formula, symmetry, case, method, remark, result
KTlZn2P2, P-3m1, -, r²SCAN, -, hole mass (harmonic mean over directions) 0.225 m_e; shear modulus (Hill average) 29.39 GPa; Young's modulus (Hill average) 72.42 GPa; elastic constant C11 125.2 GPa; elastic constant C12 39.77 GPa
GeHfO3, Pm-3m, at 9 GPa, BLYP, doubtful, hole mass (harmonic mean over directions) 1.614 m_e
SeOCl2, "Pca21, No. 29", -, TASK, -, hole mass (harmonic mean over directions) 2.948 m_e
Ag2CdSiSe4, "I-42m, No. 121", -, MS0, doubtful, hole mass (harmonic mean over directions) 0.741 m_e
Ge3Cl2Br4, "P-3m1, No. 164", -, rev-vdW-DF2, doubtful, hole mass (harmonic mean over directions) 3.807 m_e
Y6MoO12, "R-3, No. 148", -, GGA-PBEsol, doubtful, hole mass (harmonic mean over directions) 2.089 m_e
SbB3N4, "Cm, No. 8", -, HLE17, doubtful: the gap is so narrow that the bands may be inverted, hole mass (harmonic mean over directions) 1.491 m_e
SrNiSO6, "P312, No. 149", -, MS1, -, hole mass (harmonic mean over directions) 2.800 m_e
AgH4WNS4, I-4, -, rev-vdW-DF2, doubtful, hole mass (harmonic mean over directions) 1.504 m_e
Na2ZnSnSe4, "I-42m, No. 121", external pressure of 2 GPa, GGA-PBEsol, -, hole mass (harmonic mean over directions) 0.547 m_e
fcc Rn, -, -, rVV10, -, hole mass (harmonic mean over directions) 0.835 m_e
C7H6Cl4N2O2, Cc, at 8 GPa, rVV10, doubtful: two programs disagree under rVV10, hole mass (harmonic mean over directions) 4.919 m_e
CH8N4O4S, "P-1, No. 2", external pressure of 1 GPa, HSE06+D3(BJ), doubtful, hole mass (harmonic mean over directions) 4.669 m_e
LaGaN2, "P3121, No. 152", -, r²SCAN, -, hole mass (harmonic mean over directions) 1.220 m_e
C8H12O4, "P-1, No. 2", external pressure of 8 GPa, r²SCAN+D3(BJ)-ATM, -, hole mass (harmonic mean over directions) 1.913 m_e
PbGeSi4N8, I-4, +1.5% shear strain between [100] and [001], HSE, doubtful, hole mass (harmonic mean over directions) 1.408 m_e